Calculated properties

trivalent Si center back-bonded to two Si atoms and one O atom near the Si(001)/HfO2 interface, 0.4 Å into the Si from interface 1, the upper (001) face of Si against HfO2, total charge 0, reaction: Si• + NH3 → Si-NH2 + H | r²SCAN+rVV10 (remark: one path at one site in one model; the bonds that change differ from those named; the released atom ends up bonded, not free; the products have a lower arrangement; not checked against measurements) | relative energy of the final state (zero: separated neutral dangling bond and NH3 gas molecule): -0.12 eV